{"compound": "orthorhombic PbSn3Co2", "space_group": "Fmm2, orthorhombic", "system": "8 GPa", "method": "r2SCAN meta-GGA", "maximum distance from Pb to its first-shell neighbors [Å]": 3.378, "volume change [%]": -6.241}
{"compound": "tetragonal TaSbO5", "space_group": "P4/nmm, tetragonal", "method": "DFT (PBEsol)", "E_f [eV atom⁻¹]": -1.97}
{"compound": "cubic AgPdYMg", "space_group": "F-43m, cubic", "method": "DFT (PBEsol)", "resistivity ρ at 300 K [micro-ohm cm]": 21.4}
{"compound": "tetragonal CuPt3Co2", "space_group": "P4/mmm, tetragonal", "method": "HSE06 hybrid DFT", "average volume per atom [Å³/atom]": 14.0}
{"compound": "SrPb2O2Br2", "space_group": "C2/m", "method": "r2SCAN+rVV10", "lowest ω_opt(Γ) (< 0 if imaginary) [cm-1]": 45.27}
{"compound": "orthorhombic PbSnSi2O8", "space_group": "Cmmm, orthorhombic", "method": "r2SCAN meta-GGA", "v_t (polycrystal) [km s⁻¹]": 4.131, "Debye characteristic temperature from elastic data [K]": 630.5}
{"compound": "tetragonal Si2CGe", "space_group": "P-4m2, tetragonal", "system": "uniaxially strained by -1% along [100]", "method": "r2SCAN meta-GGA", "DOS within ~0.2 eV of E_F [states/eV per atom]": 0.047, "energy relative to the unstrained structure [meV atom⁻¹]": 1.105, "axial stress under uniaxial loading (tensile positive) [GPa]": -2.163}
{"compound": "trigonal Al3GaN2As2", "space_group": "P3m1, trigonal", "method": "SCAN", "calculated VBM–CBM gap [eV]": 0.00}